Computed values

InGaZnO₄ (amorphous, low density, 5.53 g/cm³), Zn atom (bonded to 5 O at 1.86 to 2.47 Å), non-defective cell, melt-quench realization 3 by LAK on r²SCAN geometries (remark: such values missed their lab check; a learned potential made the glass) → quadrupole coupling C_Q of ⁶⁷Zn -38.1 MHz